Q: What does PBEsol on r2SCAN+rVV10 geometries give for a perovskite superlattice with SrTiO3 and CaTiO3 layered parallel to the (001) plane (1:3 layering, zero stress, Pmc21, pc axes labelled a ≤ b) (remark: not checked against measurements)?
A: The mean Z*aa(Sr) is 2.53 e, the ⟨Z*bb⟩ of Sr is 2.53 e, the avg. Sr Born effective charge (BEC, cc component) is 2.52 e, the mean Z*aa(Ca) is 2.47 e, the ⟨Z*bb⟩ of Ca is 2.47 e and the avg. Ca Born effective charge (BEC, cc component) is 2.42 e.

Q: What does PBEsol on r2SCAN+rVV10 geometries give for layered perovskite Sr5Ti4O13 (Ruddlesden-Popper) with 1 K in place of Sr and 1 Ta in place of Ti for every 2 formula units (most stable ordering found, fully relaxed to zero stress, space group C2, a ≤ b in the undistorted Ruddlesden-Popper cell) (remark: not checked against measurements)?
A: The mean Z*aa(Sr) is 2.48 e, the ⟨Z*bb⟩ of Sr is 2.48 e, the avg. Sr Born effective charge (BEC, cc component) is 2.63 e, the mean Z*aa(K) is 1.10 e, the ⟨Z*bb⟩ of K is 1.11 e and the avg. K Born effective charge (BEC, cc component) is 1.48 e.